First-principles data

Q: What does r2SCAN+rVV10 give for one He atom in amorphous hydrogenated silicon-rich nitride (SiN:H) with 13 atomic percent hydrogen (simulation cell Si52N56H16) (at one cell's bottleneck, in a ring of 4 Si and 4 N atoms, centred 1.87 Å from the nearest atom of the undisturbed glass, closest contact He to N 2.01 Å, at the transition state) (remark: the glass is a bond-switching model)?
A: The guest harm. vib. freq. (highest, glass fixed) is 940 cm⁻¹ and the harmonic vibrational frequency of the guest's 2nd highest mode with the glass atoms frozen is 750 cm⁻¹.

Q: What does r2SCAN+rVV10 give for one CH4 molecule in amorphous As2Se3 (at one cell's lowest site, centred 2.72 Å from the nearest atom of the undisturbed glass, closest contact H to Se 3.02 Å, at rest) (remark: a learned potential made the glass)?
A: The 7th highest harmonic eigenfrequency of the guest with the glass immobilised is 1300 cm⁻¹, the 8th highest harmonic eigenfrequency of the guest with the glass immobilised is 1300 cm⁻¹, the 9th highest harmonic eigenfrequency of the guest with the glass immobilised is 1300 cm⁻¹, the 10th highest harmonic eigenfrequency of the guest with the glass immobilised is 220 cm⁻¹, the 11th highest harmonic eigenfrequency of the guest with the glass immobilised is 140 cm⁻¹ and the 12th highest harmonic eigenfrequency of the guest with the glass immobilised is 140 cm⁻¹.